First-principles data

According to ωB97X-D3(BJ), the Hf(OH)₃I + H₂O → Hf(OH)₄ + HI protolysis transition state in the gas phase (on the singlet potential energy surface) has a breaking Hf–I bond length of 3.46 Å, a Mayer bond order of the breaking Hf–I bond of 0.18, a breaking H–O bond length of 1.52 Å, a Mayer bond order of the breaking H–O bond of 0.16, a forming Hf–O bond length of 2.03 Å and a forming-bond Hf-O Mayer BO of 0.78.